Calculated properties

CeO2 (P42/mnm) was studied in MACE-MPA-0 (machine-learned potential), where its energy difference ΔE relative to the anatase polymorph equals -35.05 meV/atom.

brookite TiO2 (Pbca) was studied in DFT (LDA), where its energy difference ΔE relative to the anatase polymorph equals -3.93 meV/atom.